Mn3Fe3Ge2 (Pmmm), 1 + 1 superlattice by GGA-PBEsol (remark: doubtful) -> mean nearest-neighbour (NN) distance of manganese for a coordination number of 8 2.440 angstrom